Calculations on hexagonal Co₃Cu (space group #187) with PBEsol+DMFT yield a largest lasting moment of a d shell in the paramagnet of 0.910 μB and a largest instantaneous moment of a d shell of 1.608 μB. Calculations on the (001) facet of monoclinic LaRhGe (space group #12) (5.2 Å thick film) with PBEsol+DMFT yield a largest lasting moment of a d shell in the paramagnet of 0.032 μB, a largest instantaneous moment of a d shell of 1.194 μB and a mass enhancement of the quasiparticles of 1.018. With PBEsol+DMFT, we obtain for the (110) facet of tetragonal Ti₄CO (space group #109) (9.9 Å thick film) a largest lasting moment of a d shell in the paramagnet of 0.433 μB, a largest instantaneous moment of a d shell of 1.645 μB and a mass enhancement of the quasiparticles of 1.298. With PBEsol+DMFT, we obtain for Hf2Ta3Nb2C7 (space group R-3m) a largest lasting moment of a d shell in the paramagnet of 0.068 μB and a largest instantaneous moment of a d shell of 1.653 μB. With PBEsol+DMFT, we obtain for the (001) surface of Fe2P (space group Pnma) (12.9 Å film) a largest lasting moment of a d shell in the paramagnet of 1.957 μB and a largest instantaneous moment of a d shell of 2.371 μB. Calculations on V_Mo⁰ in tetragonal MoSn₂ (space group #140) (simulation box of 24 atoms) with PBEsol+DMFT yield a largest lasting moment of a d shell in the paramagnet of 0.249 μB and a largest instantaneous moment of a d shell of 1.800 μB. With PBEsol+DMFT, we obtain for Cl_B in CuAl2-type Cr₂B (12.5% Cl substitution) a largest lasting moment of a d shell in the paramagnet of 0.287 μB and a largest instantaneous moment of a d shell of 1.984 μB. With PBEsol+DMFT, we obtain for a (110) slab of IrCo₂Al (approx. thickness 7 Å, Ag instead of the outermost Al) a largest lasting moment of a d shell in the paramagnet of 0.795 μB, a largest instantaneous moment of a d shell of 1.631 μB and a mass enhancement of the quasiparticles of 1.771. Calculations on the (001) facet of monoclinic CoGeO₃ (7.4 Å thick film) with PBEsol+DMFT yield a largest lasting moment of a d shell in the paramagnet of 2.912 μB and a largest instantaneous moment of a d shell of 2.929 μB. With PBEsol+DMFT, we obtain for a (101̄0) slab of VAl₅ (film thickness ca. 13 Å, Miller–Bravais indices {11-20} in the hexagonal parent, Ga substitution at the outermost Al positions) a largest lasting moment of a d shell in the paramagnet of 3.012 μB and a largest instantaneous moment of a d shell of 3.304 μB. Calculations on Ru2CoNi2Al5 (space group P4/mmm) with PBEsol+DMFT yield a largest lasting moment of a d shell in the paramagnet of 0.283 μB and a largest instantaneous moment of a d shell of 1.366 μB. Calculations on V_Co⁰ (11-fold site) in hexagonal MnCo₆P₄ (space group #187) (simulation box of 33 atoms) with PBEsol+DMFT yield a largest lasting moment of a d shell in the paramagnet of 3.542 μB and a largest instantaneous moment of a d shell of 3.695 μB. Calculations on trigonal Zr₂TiVS₈ (space group #164) with PBEsol+DMFT yield a largest lasting moment of a d shell in the paramagnet of 0.963 μB and a largest instantaneous moment of a d shell of 1.909 μB. With PBEsol+DMFT, we obtain for a neutral O vacancy in BaFeTeO6 (space group P312) (27-atom cell) a largest lasting moment of a d shell in the paramagnet of 4.674 μB and a largest instantaneous moment of a d shell of 4.703 μB. Calculations on the (101̄0) facet of trigonal LiTl₂TiCl₆ (space group #164) (11.9 Å thick film) with PBEsol+DMFT yield a largest lasting moment of a d shell in the paramagnet of 0.996 μB and a largest instantaneous moment of a d shell of 1.396 μB. With PBEsol+DMFT, we obtain for hexagonal Mn₃ZnC₂ (space group #194) a largest lasting moment of a d shell in the paramagnet of 1.813 μB and a largest instantaneous moment of a d shell of 2.504 μB. Calculations on monoclinic Pt₂CoCu₄ (space group #12) with PBEsol+DMFT yield a largest lasting moment of a d shell in the paramagnet of 1.464 μB, a largest instantaneous moment of a d shell of 1.852 μB and a mass enhancement of the quasiparticles of 4.017. Calculations on a (001) slab of MnBiSe₂Br (≈13-Å-thick layer) with PBEsol+DMFT (remark: not the ground state) yield a largest lasting moment of a d shell in the paramagnet of 4.798 μB and a largest instantaneous moment of a d shell of 4.819 μB. With PBEsol+DMFT, we obtain for cubic Cs₂MoBr₆ (space group #225) a largest lasting moment of a d shell in the paramagnet of 1.916 μB and a largest instantaneous moment of a d shell of 2.344 μB. With PBEsol+DMFT, we obtain for Ru_Ni in perovskite LaNiO₃ (space group #167) (25% Ru substitution) a largest lasting moment of a d shell in the paramagnet of 2.497 μB and a largest instantaneous moment of a d shell of 2.779 μB. Calculations on Cᵢ⁰ in cubic ScVFe₄ (space group #216) (simulation box of 24 atoms) with PBEsol+DMFT yield a largest lasting moment of a d shell in the paramagnet of 1.214 μB and a largest instantaneous moment of a d shell of 2.163 μB. Calculations on a sheet of RhClI2 (space group C2/m) (1 layer) with PBEsol+DMFT yield a largest lasting moment of a d shell in the paramagnet of 0.033 μB and a largest instantaneous moment of a d shell of 1.134 μB. With PBEsol+DMFT, we obtain for V_Zn⁰ in cubic TaFe₄Zn (space group #216) (simulation box of 24 atoms) a largest lasting moment of a d shell in the paramagnet of 1.066 μB and a largest instantaneous moment of a d shell of 2.024 μB. Calculations on the (112̄0) facet of trigonal KCrOsO₆ (space group #149) (5.1 Å thick film) with PBEsol+DMFT (remark: not the ground state) yield a largest lasting moment of a d shell in the paramagnet of 1.075 μB and a largest instantaneous moment of a d shell of 1.839 μB.